First-principles data

polar o-phase (Pca21) ZrO2 (111) film with 6 layers of metal ions and vacuum on both sides, Ps ∥ c, OH⁻-covered positive face and H⁺-covered negative face (1 each), 2 Al on Zr and 1 V_O per 46 Å² cell, dopants in the middle layers by r²SCAN+rVV10 (remark: not checked against measurements) => average ECN of Al 4.2, average bond length d_avg at the Al site 1.838 Å, average q_Bader(Al) 2.50 e, shortest Al–Al distance 5.06 Å, min. V_O–Al spacing 2.20 Å, mean per-bond change in bond vector at large distances from the dopants 0.12 Å